gas-phase abstraction Sc(Me-amd)3 + CH3 → Sc(CH3NC(CH3)NCH2)(Me-amd)2 + CH4, Me-amd: N,N'-dimethylacetamidinate
functional: transition-state theory with Eckart tunneling on r2SCAN-D4//ωB97X-D3(BJ)
remark: not checked against measurements
log10 of the rate constant in cm³ molecule⁻¹ s⁻¹ (100 °C, high-pressure limit): -14.4
log10 of the rate constant in cm³ molecule⁻¹ s⁻¹ (200 °C, high-pressure limit): -14.2
log10 of the rate constant in cm³ molecule⁻¹ s⁻¹ (300 °C, high-pressure limit): -14.0
log10 of the rate constant in cm³ molecule⁻¹ s⁻¹ (400 °C, high-pressure limit): -13.8

gas-phase formation of Ta(CH$_3$)$_2$BrCl$_2$ and CH$_4$ from Ta(CH$_3$)$_3$Cl$_2$ and HBr by protonolysis
functional: transition-state theory with Eckart tunneling on PBE0-D3(BJ)//ωB97X-D3(BJ)
remark: the same calculation in ωB97M-V missed its lab check on rates
log10 of the rate constant in cm³ molecule⁻¹ s⁻¹ (100 °C, high-pressure limit): -16.7
log10 of the rate constant in cm³ molecule⁻¹ s⁻¹ (200 °C, high-pressure limit): -16.0
log10 of the rate constant in cm³ molecule⁻¹ s⁻¹ (300 °C, high-pressure limit): -15.5
log10 of the rate constant in cm³ molecule⁻¹ s⁻¹ (400 °C, high-pressure limit): -15.1

gas-phase CpH elimination CpRh(CO)2 + HBr → RhBr(CO)$_2$ + HCp
functional: transition-state theory with Eckart tunneling on ωB97M-V//ωB97X-D3(BJ)
remark: this method missed its lab check on rates; a lower saddle may exist
log10 of the rate constant in cm³ molecule⁻¹ s⁻¹ (100 °C, high-pressure limit): -27.5
log10 of the rate constant in cm³ molecule⁻¹ s⁻¹ (200 °C, high-pressure limit): -24.7
log10 of the rate constant in cm³ molecule⁻¹ s⁻¹ (300 °C, high-pressure limit): -22.8
log10 of the rate constant in cm³ molecule⁻¹ s⁻¹ (400 °C, high-pressure limit): -21.4

gas-phase reaction MoCl5 + SiH3OH → Mo(OSiH3)Cl4 + HCl, second reactant: a molecular model of a lone silanol, in its smallest model; surface modeled: silica
functional: transition-state theory with Eckart tunneling on r2SCAN-D4//ωB97X-D3(BJ)
remark: not checked against measurements
log10 of the rate constant in cm³ molecule⁻¹ s⁻¹ (100 °C, high-pressure limit): -15.3
log10 of the rate constant in cm³ molecule⁻¹ s⁻¹ (200 °C, high-pressure limit): -15.2
log10 of the rate constant in cm³ molecule⁻¹ s⁻¹ (300 °C, high-pressure limit): -15.1
log10 of the rate constant in cm³ molecule⁻¹ s⁻¹ (400 °C, high-pressure limit): -15.0